Computed values

r2SCAN+rVV10 gives the reaction Ru(tmm)(CO)3 → C7H5O3Ru* + H* (by C-H scission; Ru(tmm)(CO)3 = tricarbonyl(trimethylenemethane)ruthenium) at a full inhibitor layer of trimethoxy(propyl)silane (bound by Si(nPr)(OMe)3 → SiC5H13O2* + CH2O* + ½ H2; 2.0 per nm²) on clean W(110) surface (1.48 nm² cell) (remark: an unconfirmed saddle; the inhibitors move aside, over an unknown barrier) a reacting C–H bond distance at the saddle point of 1.58 Å, a reacting H–W bond distance at the saddle point of 1.83 Å and a reacting C–W bond distance at the saddle point of 2.16 Å.
r2SCAN+rVV10 gives the reaction Hf(MeCp)2Me(OMe) → C14H19HfO* + H* (by C-H scission; Hf(MeCp)2Me(OMe) = methoxo(methyl)bis(methylcyclopentadienyl)hafnium) at a full inhibitor layer of pyridine (bound by pyridine → pyridine*; 2.5 per nm²) on clean Ru(0001) surface (1.57 nm² cell) (remark: the inhibitors move aside, over an unknown barrier) a reacting C–H bond distance at the saddle point of 1.57 Å, a reacting H–Ru bond distance at the saddle point of 1.64 Å and a reacting C–Ru bond distance at the saddle point of 2.34 Å.